Calculated properties

CuSn3O4 [P4mm] (-2.4% biaxial strain in the (100) plane) was studied in PBE+D3(BJ), where its magnetic moment equals 0.10 μB per atom.
MgCdMn2O4 [Pm] was studied in DFT-PBE, where its magnetic moment equals 1.24 μB per atom.
MnFe2AsO6 [R3] was studied in PBE+U, where its magnetic moment equals 0.60 μB per atom.
Within optB88-vdW, TiCa3CAs2 [P-6m2] (remark: not the ground state) is found to have a magnetic moment of 0.17 μB per atom.
Within DFT (LDA), NbVSe4 [P-6m2] (+0.8% biaxial strain in the (0001) plane) is found to have a magnetic moment of 0.14 μB per atom.
Within DFT-PBE, MnCrSb2 [P-3m1] is found to have a magnetic moment of 1.44 μB per atom.
FeCoPd2 [F-43m] (on the lattice of FeCoNi2) was studied in DFT-PBE, where its magnetic moment equals 1.24 μB per atom.
SnCoNa2O4 [C2/m] (-2% biaxial strain in the (001) plane) was studied in DFT-r2SCAN, where its magnetic moment equals 0.38 μB per atom.
Within DFT-PBE, Cu2FeWSb2 [P4mm] (+3% uniaxial strain along [110]) is found to have a magnetic moment of 0.00 μB per atom.
HoP [Fm-3m] was studied in DFT-r2SCAN (remark: not the ground state), where its magnetic moment equals 1.99 μB per atom.
Within DFT (LDA), B2 FeCo (+0.8% uniaxial strain along [001]) is found to have a magnetic moment of 2.13 μB per atom. Experimentally, unstrained FeCo (CuZn type, Pm-3m) has a saturation moment per atom of 2.35 μB (0 K, ordered state).
Li4NbCo3O8 [R-3m] was studied in DFT-r2SCAN, where its magnetic moment equals 0.62 μB per atom.
Within vdW-DF-cx, Ni7Co2Fe2Ti [P-4m2] is found to have a magnetic moment of 0.90 μB per atom.
Ni3Pd3FeMn [P-4m2] (+1% uniaxial strain along [110], other dimensions held) was studied in DFT (LDA), where its magnetic moment equals 1.18 μB per atom.
VTiO4 [I-4m2] (-2% biaxial strain in the (110) plane) was studied in PBEsol+U, where its magnetic moment equals 0.17 μB per atom.
Sb2RuCoO6 [P4mm] was studied in DFT (LDA), where its magnetic moment equals 0.00 μB per atom.
Within DFT (LDA), TiPS3 [R-3] (+1% biaxial strain in the (0001) plane) is found to have a magnetic moment of 0.07 μB per atom.
Within DFT-r2SCAN, CsCrBr3 [C2/m] is found to have a magnetic moment of 0.80 μB per atom.
Within DFT-PBEsol, Sn6Mn6Mg [P6/mmm] (-1.5% biaxial strain in the (0001) plane, other dimensions held) is found to have a magnetic moment of 1.00 μB per atom.
GdFe2Ga9 [P6/mmm] was studied in PBE+U, where its magnetic moment equals 0.62 μB per atom.
Within DFT-r2SCAN, YAgCr3O8 [P3m1] is found to have a magnetic moment of 0.46 μB per atom.
Cu3Fe3Se4 [Cm] was studied in revTPSS, where its magnetic moment equals 0.72 μB per atom.
Within PW91, Fe2Mn [Fmmm] (+1.5% shear strain between [001] and [100]) is found to have a magnetic moment of 1.78 μB per atom.
A sheet of FeTe (on the lattice of FeSe) was studied in DFT-r2SCAN, where its magnetic moment equals 1.26 μB per atom.